compound; space group; case; method; remark; result
KH₃Se₂O₈; P2₁/c, monoclinic; substitutional fluorine impurity at the oxygen site (F(O)), 4e (0.38, 0.22, 0.88); r2SCAN with HSE06 band edges; -; "number of singly occupied orbitals in the +1 charge state 0.00; number of singly occupied orbitals in the 0 charge state 1; number of singly occupied orbitals in the -1 charge state 0.00"
wurtzite zinc(II) oxide; P6₃mc, hexagonal; interstitial nitrogen atom (Nᵢ); HSE06; further charges may be stable; "ZPL position for hole capture by a center of charge 0 1.93 eV; relaxation energy for hole capture in charge state 0 1.08 eV; mean phonon energy of the q → q + 1 hole-capture transition with q = 0 97 meV; lower-bound Huang-Rhys factor for capture of a hole by the defect with charge 0 11.2; classical barrier for nonradiative hole capture in charge state 0 0.17 eV; PL peak position for radiative hole capture by the 0 charge state 0.85 eV"
4H-carborundum; P6₃mc, hexagonal; substitutional cobalt impurity at the silicon site (Co(Si)), 2b site (1/3, 2/3, 0.25), under the growth conditions most favorable for the defect; r2SCAN with HSE06 band edges; -; E_form (EF at midgap) 3.84 eV
Ta₀.₂₅V₁.₇₅O₅; C2/c, monoclinic; random solid solution; HSE06; -; calculated energy gap 2.85 eV
Sr2ZnS3; Pnma; interstitial S, in the growth that favours it most; r2SCAN with HSE06 band edges; -; E_form (EF at midgap) 1.17 eV
ZrIn3; I4/mmm; (101) surface, ending in half a plane of In over In and Zr; r2SCAN; -; E_surf 1.08 J/m2
lithium tetrabromogallate (LiGaBr₄); P2₁/c, monoclinic; (13-3) surface plane, outermost layer 0.5 Br (out of LiGaBr₄), subsurface half a layer of LiGaBr₄, LiGaBr₃.₅ (out of LiGaBr₄) and LiGaBr₄; r2SCAN+rVV10; -; direction-averaged surface stress (tensile positive) 0.0 N/m
SrCoGa₄; Pmma, orthorhombic; (100) surface plane, outermost layer half a layer of Ga, subsurface Ga and SrCoGa; r2SCAN; -; Ga surface-atom displacement along the outward normal, referenced to the slab center -0.10 Å
Zr₀.₈₇₅Ru₀.₁₂₅O₂; P2₁/c, monoclinic; random solid solution; r2SCAN; -; volume per atom 11.7 Å³ per atom
CuGa₂AsS₂; I-4m2, tetragonal; substitutional magnesium impurity at the gallium site (Mg(Ga)); r2SCAN with HSE06 band edges; -; "charge-state transition level (0/-1) referenced to the VBM 0.07 eV; charge-state transition level (0/-1) under the CBM 1.09 eV"
Cu₃Sn; P6₃/mmc, hexagonal; dilute Ta dopant; r2SCAN; it replaces Cu; "dissolution enthalpy under solute-saturated conditions 1.23 eV; volume change of the host lattice 9.0 Å³ per solute atom"
Sr₂Zn₂O₂SeS; P3m1, trigonal; sulfur monovacancy (V(S)); HSE06; -; "charge-state transition level (+2/0) referenced to the VBM 1.64 eV; charge-state transition level (+2/0) under the CBM 1.46 eV; charge-state transition level (0/-1) referenced to the VBM 2.88 eV; charge-state transition level (0/-1) under the CBM 0.22 eV"
rock-salt magnesia; -; hydrogen–nitrogen complex (Hᵢ–N(O)); HSE06; -; "metastable charge-state transition level (+3/+2) referenced to the VBM 0.12 eV; metastable charge-state transition level (+3/+2) under the CBM 6.42 eV; metastable charge-state transition level (-1/-2) referenced to the VBM 4.55 eV; metastable charge-state transition level (-1/-2) under the CBM 1.99 eV"
ordered Hf₀.₅Zr₀.₅O₂; P4/nbm, tetragonal; (111) surface plane, outermost layer O, subsurface 2 O, from the bulk band edges; r2SCAN; -; electron affinity χ 3.16 eV
SrZnNi(PO4)2; P-1; (001) surface, ending in Sr over O; r2SCAN+U; -; E_surf 0.80 J/m2
monoclinic perovskite bismuth scandium oxide; -; (111) surface plane, outermost layer half a layer of O, subsurface Bi, from the bulk band edges; r2SCAN; -; E_vac − E_VBM 5.56 eV